DFT results

Compound	Symmetry	Case	Theory	Remark	Result
4H-SiC	P6_3mc, no. 186	Si–F defect pair (SiC–FC), in its lowest form at each charge	DD-r2SCAN	not checked against measurements	relaxation volume of the defect with charge 0 20.5 Å^3; slope of the defect formation energy versus biaxial strain in the (001) plane (tensile positive) for charge state 0 -316 meV/%; strain sensitivity of the defect formation energy under [100] uniaxial tensile stress, signed minimum over orientations (q = 0) -209 meV/%; dE_f/dε for uniaxial stress ∥ [100] (ε > 0 in tension, q = 0, max. over orientations) 14 meV/%
pristine (111) facet of Al	-	ordered monolayer of the phosphonic acid C6H2F5O3P (R-PO(OH)2 → RPO3H* + ½ H2, R = pentafluorophenyl), 3.63 molecules per nm², 2 per cell	rev-vdW-DF2	this kind of calculation missed its lab check	height of the monolayer's topmost atom above that of the uncoated surface, excluding hydrogen atoms 8.1 angstrom
amorphous HfO2 on monolayer WSe2	-	O atom (bonded to 2 Hf at 1.93 to 1.98 Å with an angle of 109°; 3.0 Å from the defect's centre; 1.2 Å into the amorphous HfO2 from the interface) at an O dangling bond (backed by one Hf) with Cl in place of the O (charge 0; 1.2 Å into the amorphous HfO2 from the interface) in a stack	HSE06 ΔSCF on HSE06+D3(BJ) geometries	atoms' shifts narrowly missed their lab check; one small model of the interface	ΔE_B(O 1s) referenced to the average line position inside the a-HfO2 layer without the defect -0.97 eV
silicon-rich hydrogenated amorphous silicon nitride (SiN:H) with 13% H (modelled as Si52N56H16)	-	reaction Si-Si + H2 → Si-H + H-Si of one molecule with one Si-Si bond, at one 2.37 Å bond picked as typical, with the attacked Si bonded to 1 H, 2 N and 1 Si, and the leaving Si to 2 N and 2 Si at angles of 105°, 115° and 124° to the bond	r2SCAN on r2SCAN+rVV10 geometries	not checked against measurements; the glass is a bond-switching model	energy of the molecular precursor state relative to the gas-phase molecule plus the empty glass 1.78 eV
unsupported ultrathin film of rutile-phase TiO2 (P42/mnm) consisting of 6 cation planes parallel to (110)	-	2×1 cell, bare, doped with 1 Hf for Ti per 38 Å² cell, dopants in the outermost cation layer	r2SCAN+rVV10	not checked against measurements	effective coordination number averaged over Hf sites 5.8; average bond length around hafnium 2.042 angstrom; mean Bader charge q_B of hafnium 2.61 e; average change in host bond vectors far from the dopant sites 0.00 angstrom
ZnO (space group P63mc) with 1.39% P occupancy of the Zn sites (5.9×10²⁰ P atoms per cm³)	-	periodic array of neutral dopants, at the undoped r2SCAN lattice, site symmetry 3m, no spin-orbit coupling	TASK on r2SCAN geometries	the same calculation in HSE06 missed its lab check	computed shift in band-gap energy when the undoped host is given as many electrons, balanced by a uniform positive background charge -0.094 eV; increase in the absorption threshold energy on adding the same number of electrons to the undoped host in jellium 1.509 eV; optical effective mass of the undoped host with the same number of electrons added in a jellium background 0.503 m_e; Drude plasma frequency of the pristine host with the same electron concentration and a uniform compensating background 2.20 eV
reaction [Hg(C3H4N2)(H2O)5]²⁺ ⇌ [Hg(C3H4N2)(OH)(H2O)]⁺ + 3 H2O + H⁺ in aqueous solution	-	ligand, in any protonation state: imidazole	LC-ωPBE-D3(BJ)/SMD//B3LYP-D4 with no outer waters and a literature proton hydration energy	the same calculation in ωB97M-V/SMD missed its lab check; the method's mean absolute error on like measurements is 4.1 log units	pKa value at 25 °C -5.3
FeAl	Pm-3m	(211) surface, 16.2 Å slab, relaxed in the 1×1 cell, a cut that shares one atomic plane's atoms between the two sides, with Al outermost on one side and Fe on the other, on the side cut with Al outermost, for the Al atom 2.33 Å below the outermost atom	r2SCAN meta-GGA	a lower, probably false magnetic state was set aside	outward relaxation relative to the bulk-terminated position -0.07 angstrom; in-plane displacement from the bulk position 0.11 angstrom; q_Bader 1.84 e; minimum Al-Fe distance 2.362 angstrom